Computed values

PbSnTa₆ [Pm3̄, no. 200], substitutional gallium impurity at the lead site (Ga_{Pb}), 1/4 substitution by PET-MAD-S 1.6 (machine-learned potential) => substitution energy E_sub -1.42 eV
C15 Zn₂Zr [Fd3̄m, no. 227], substitutional molybdenum impurity at the zirconium site (Mo_{Zr}), 1/8 substitution by PBE => substitution energy E_sub 0.69 eV
WSiO4 [I-4m2], Al substituting for W, 1 in 4 by PBE => substitution energy E_sub -4.95 eV
LaYAl2O6 [R32], Lu substituting for Y, 1 in 4 by PBE => substitution energy E_sub 0.11 eV
TlNaO₂ [R3̄m, no. 166], substitutional nitrogen impurity at the oxygen site (N_{O}), 1/14 substitution by r2SCAN => substitution energy E_sub 4.69 eV
WSiC₂ [P6₃mc, no. 186], substitutional indium impurity at the silicon site (In_{Si}), 1/8 substitution by r²SCAN+D3(BJ)-ATM+SOC (remark: doubtful: it includes the strain energy of another functional's geometry) => substitution energy E_sub 2.29 eV
ScTaO4 [Pnc2], La substituting for Sc, 1 in 4 by PBE (remark: doubtful: it includes the strain energy of another functional's geometry) => substitution energy E_sub 0.75 eV
MgSiN₂ (magnesium silicon nitride) [R3̄m, no. 166], substitutional gold impurity at the magnesium site (Au_{Mg}), 1/7 substitution by r²SCAN+D4 (remark: doubtful: it includes the strain energy of another functional's geometry) => substitution energy E_sub 7.62 eV
Al₅Zn₂ [C2/m, no. 12], substitutional mercury impurity at the zinc site (Hg_{Zn}), 1/10 substitution by PBE+D3 (remark: doubtful: it includes the strain energy of another functional's geometry) => substitution energy E_sub 0.50 eV
TaC (tantalum carbide) [P6₃mc, no. 186], substitutional phosphorus impurity at the tantalum site (P_{Ta}) (site 2 of 2), 1/16 substitution by LAK (remark: doubtful: it includes the strain energy of another functional's geometry) => substitution energy E_sub 1.31 eV
WTaSe₄ [P6̄m2, no. 187], substitutional chlorine impurity at the selenium site (Cl_{Se}) (next to 3 W), +0.5% biaxial strain in the (0001) plane, 1/16 doping by PBE+D3(BJ) => substitution energy E_sub 0.49 eV
ordered Na₀.₅Li₀.₅NbO₃ [R3, no. 146], substitutional hydrogen impurity at the oxygen site (H_{O}) (4-fold site), 1/24 substitution by PBEsol => substitution energy E_sub 4.46 eV
CuPtAsS₂ [Cmc2₁, no. 36], substitutional antimony impurity at the platinum site (Sb_{Pt}), 1/6 substitution by PBEsol => substitution energy E_sub 2.06 eV
ZrCo₂Si₂ [I4/mmm, no. 139], substitutional nickel impurity at the cobalt site (Ni_{Co}), 1/10 substitution by PET-OMat-S (machine-learned potential) => substitution energy E_sub 0.07 eV
ZrSSe, substitutional antimony impurity at the sulfur site (Sb_{S}) in a sheet, 1/12 substitution by PET-OMat-S (machine-learned potential) => substitution energy E_sub 2.92 eV
CdHgTe2 [R3m], In substituting for Hg, 1 in 7 by PBEsol (remark: doubtful: it includes the strain energy of another functional's geometry) => substitution energy E_sub 0.00 eV